At the r2SCAN level, the (11-1) surface of HfZrO4 (space group P21/c) (ending in O over HfZrO2, from the bulk band edges) shows an electron affinity of 3.40 eV.